Within Stillinger-Weber (force field), the hexagonal cadmium sulphide(10-10) surface (thickness t = 10.9 Å) is found to have a surface energy of 0.80 J/m².

Within GGA-PBE, the Al6As3P2Sb(10-10) surface in No. 157 (thickness t = 18.1 Å) (remark: doubtful: it includes the strain energy of another functional's geometry) is found to have a surface energy of 0.72 J/m².

Within EAM (force field), the (10-10) surface of L11 PtCu in R-3m (5.5 Å film) is found to have a surface energy of 2.59 J/m².

Within EAM (force field), the (11-20) surface of NiAl6 in R-3m (7.0 Å film) is found to have a surface energy of 1.15 J/m².

Within GGA-PBE, the (010) surface of PdSeS in P21/c (11.5 Å film) (remark: doubtful: it includes the strain energy of another functional's geometry) is found to have a surface energy of 0.49 J/m².

the Mo4Ti(010) surface in No. 69 (thickness t = 6.8 Å) was studied in GGA-PBE, where its surface energy equals 2.66 J/m².

Within SevenNet-l3i5 (machine-learned potential), the potassium trisulfide(100) surface in No. 36 (thickness t = 3.6 Å) is found to have a surface energy of 0.23 J/m².

Within PBE+D3(BJ), the (110) facet of griceite (lithium fluoride) (thickness t = 7.2 Å) (remark: doubtful: it includes the strain energy of another functional's geometry) is found to have a surface energy of 1.13 J/m². As measured, LiF (Fm-3m) has a surface energy of 0.34 J/m² (single crystal).

the Br3CsV(11-20) surface in No. 194 (thickness t = 7.5 Å) was studied in GGA-PBEsol (remark: not the ground state), where its surface energy equals 0.14 J/m².

Within GGA-PBE, the CsCl-type CoTi(110) surface (thickness t = 12.7 Å) (remark: doubtful) is found to have a surface energy of 1.83 J/m².

Within GGA-PBEsol, the Be4Mg2NP3(010) surface in No. 8 (thickness t = 5.3 Å) is found to have a surface energy of 0.84 J/m².

the L12 Pt3Zn(111) surface (thickness t = 8.9 Å) was studied in GGA-PBEsol, where its surface energy equals 1.74 J/m².

Within MACE-MPA-0 (machine-learned potential), the dinickel silicide(110) surface in No. 225 (thickness t = 5.6 Å) is found to have a surface energy of 1.61 J/m².

Within r²SCAN, the CoNiSi4(100) surface in No. 129 (thickness t = 7.5 Å) (remark: doubtful: it includes the strain energy of another functional's geometry) is found to have a surface energy of 1.69 J/m².

The (0001) surface of ScInO3 in R-3 (9.7 Å film) was studied in GGA-PBE, where its surface energy equals 1.06 J/m².

the zinc-blende mercuric telluride(110) surface (thickness t = 6.9 Å) was studied in GGA-PBEsol, where its surface energy equals 0.21 J/m².

The (11-20) facet of brizziite (sodium antimonate) (thickness t = 8.0 Å) was studied in LDA (remark: doubtful: it includes the strain energy of another functional's geometry), where its surface energy equals 1.36 J/m².

Within GGA-PBEsol, the fcc iridium(001) surface in No. 225 (thickness t = 13.4 Å) is found to have a surface energy of 3.41 J/m².

Within MACE-MPA-0 (machine-learned potential), the Ni2Sc2Sn(100) surface in No. 127 (thickness t = 7.1 Å) is found to have a surface energy of 1.30 J/m².

Within GGA-PBEsol, the Si4TaW(010) surface in No. 65 (thickness t = 11.9 Å) is found to have a surface energy of 2.49 J/m².

Within PET-MAD-S 1.6 (machine-learned potential), the zinc silicon nitride(11-20) surface in No. 156 (thickness t = 7.7 Å) is found to have a surface energy of 1.23 J/m².

the Bi2Mg2Sr(11-20) surface in No. 164 (thickness t = 7.2 Å) was studied in PET-MAD-S 1.6+D3(BJ) (machine-learned potential), where its surface energy equals 0.75 J/m².

Within PET-OMat-S (machine-learned potential), the (101) surface of HfNbO4 in P4/mmm (5.8 Å film) is found to have a surface energy of 0.84 J/m².

Within PET-OMat-S (machine-learned potential), the Pb2Se2SnTe(100) surface in No. 44 (thickness t = 4.4 Å) is found to have a surface energy of 0.16 J/m².